At the r²SCAN on r²SCAN+rVV10 geometries level, the reaction Si-C + NH3 → Si-NH2 + H-C of one molecule with one Si-C bond in organosilicate glass (SiCOH) with CH2 as a quarter of its bridges (modelled as Si32C16O48H32) (at one 1.84 Å bond picked for a low product, with the attacked Si bonded to 3 O and 1 C, and the leaving C to 2 H and 2 Si at angles of 106°, 111° and 117° to the bond) (remark: barely checked against measurements; the glass is a bond-switching model; probably about 0.2 eV too low, to judge by coupled cluster on molecules) shows an ETS (vs. free gas + empty glass) of 2.10 eV and an activation energy relative to the molecule's lowest-energy state next to the bond of 2.37 eV.
According to rev-vdW-DF2//r²SCAN+rVV10, the reaction [C2H5S]* + HfCl4 → Cl* + [C2H5S]HfCl3* at a full inhibitor layer of ethanethiol (bound by EtSH → C2H5S* + ½ H2; 6.1 per nm²), less one molecule per cell, on clean (110) facet of W (in-plane cell area 1.48 nm²) (remark: not checked against measurements; the top may be a constrained point on the way into the layer) has an ETS relative to the separated reactants of 0.18 eV.
According to rev-vdW-DF2//r²SCAN+rVV10, the reaction O-[C3H9Si]* + Mo(NMe2)4 → O-Mo(NMe2)3* + [C3H9Si]NMe2 (Mo(NMe2)4 = tetrakis(dimethylamido)molybdenum) at a full inhibitor layer of (dimethylamino)trimethylsilane (bound by SiMe3(NMe2) + H* → SiC3H9* + C2H7N; 2.8 per nm²) on a-SiO2 (4.1 OH/nm²) (in-plane cell area 1.45 nm²) (remark: not checked against measurements; one patch of a glass that a learned potential made; the slab has a lower form) has an ETS relative to the separated reactants of 2.47 eV, an ETS − EIS, with the adsorbed state as initial state (IS) of 2.89 eV and a reaction energy between isolated reactants and isolated products of 0.18 eV.
At the optB88-vdW//r²SCAN+rVV10 level, the reaction [C6H17N2Si]* + Hf(OtBu)4 → OtBu* + [C6H17N2Si]Hf(OtBu)3* (Hf(OtBu)4 = tetrakis(tert-butoxo)hafnium) at a full inhibitor layer of bis(dimethylamino)dimethylsilane (bound by SiMe2(NMe2)2 → SiC6H17N2* + ½ H2; 1.9 per nm²) on bare Ru(0001) (1.57 nm² cell) (remark: not checked against measurements; a structure isn't fully relaxed; from a constrained structure, not a true saddle) shows an ETS relative to the separated reactants of 3.21 eV and an ETS − EIS, with the adsorbed state as initial state (IS) of 4.41 eV.
According to rev-vdW-DF2//r²SCAN+rVV10, the reaction [C6H18NSi2]* + MoO2Cl2 → Cl* + [C6H18NSi2]MoO2Cl* at a full inhibitor layer of hexamethyldisilazane (bound by SiMe3(NHSiMe3) → Si2C6H18N* + ½ H2; 1.7 per nm²) on clean TiN(100) surface (in-plane cell area 1.78 nm²) (remark: not checked against measurements; a lower path may exist; its electronic state is in doubt; the top may be a constrained point on the way into the layer) has an ETS relative to the separated reactants of -0.05 eV.
At the HSE06-D3(BJ)//r²SCAN+rVV10 level, the reaction Mo(CO)6 → Mo(CO)5* + CO at a full inhibitor layer of (dimethylamino)dimethyl(octyl)silane (bound by SiMe2(nOct)(NMe2) + H* → SiC10H23* + C2H7N; 2.7 per nm²) on amorphous Al2O3 with 7.2 OH per nm² (1.11 nm² cell) (remark: not checked against measurements; from a constrained structure, not a true saddle; one patch of a glass that a learned potential made; the slab has a lower form) shows an ETS relative to the separated reactants of 5.96 eV and an ETS − EIS, with the adsorbed state as initial state (IS) of 6.79 eV.
At the r²SCAN+rVV10 level, the reaction N-H* + MoO2Cl2 → N-MoO2Cl* + HCl at a full inhibitor layer of pinacolborane (bound by HBpin + H* → BC6H12O2* + H2; 1.7 per nm²), less one molecule per cell, on a-Si3N4 with an areal density of 4.3 per nm² for NH2 and 4.3 per nm² for NH (in-plane cell area 1.16 nm²) (remark: not checked against measurements; its edge-sharing tetrahedra may be unusually reactive; one patch of a glass that a learned potential made; the slab has a lower form) shows an ETS relative to the separated reactants of -0.16 eV, an ETS − EIS, with the adsorbed state as initial state (IS) of 1.31 eV, a ΔE_rxn (separated reactants → adsorbed products) of -0.51 eV and a reaction energy between isolated reactants and isolated products of -0.04 eV.
At the ωB97M-V//r²SCAN+rVV10 level, the reaction Ru(tmm)(CO)3 → Ru(tmm)(CO)2* + CO (Ru(tmm)(CO)3 = tricarbonyl(trimethylenemethane)ruthenium) at a full inhibitor layer of butanethiol (bound by BuSH + OH* → C4H9S* + H2O; 3.0 per nm²), less one molecule per cell, on hydroxylated monoclinic ZrO2(-111) facet bearing 4.5 bridging OH groups per square nanometer (in-plane cell area 1.33 nm²) (remark: not checked against measurements; from a constrained structure, not a true saddle; the constraint may raise the top) shows an ETS relative to the separated reactants of 0.73 eV, an ETS − EIS, with the adsorbed state as initial state (IS) of 1.79 eV and a ΔE‡ shift of the TS level by the inhibitor (inhibited − uninhibited, best site on each) of 0.05 eV.